Simulation summary

Y2LuScO6 (R3), neutral scandium-on-yttrium antisite (site 1 of 2), 30-site supercell, all Δμ = 0 relative to the elemental phases
functional: r2SCAN
defect formation energy: 0.35 eV